First-principles data

Q: What does r2SCAN on HSE06 geometries give for the niobium-strontium pair (Nb$_\text{Hf}$–Sr$_\text{Hf}$) in monoclinic HfO$_2$ in P2$_1$/c (charge 0, spin 1/2, about C1 symmetry, nucleus: Hf with 7 O at 1.97 to 2.41 Å, 2.09 Å from the atom with the most spin) (remark: this charge is never the stable one; the isotropic part lacks core polarization)?
A: The ¹⁷⁷Hf isotropic hyperfine parameter a$_{iso}$ is -21.0 MHz and the ¹⁷⁷Hf dipolar HFC A$_{dip}$ (A∥ = A$_{iso}$ + 2A_dip) is -0.98 MHz.